Computed values

monoclinic Ba2AuBi2 [C2/m, monoclinic] / HSE06 / theoretical E_gap with SO coupling 0.00 eV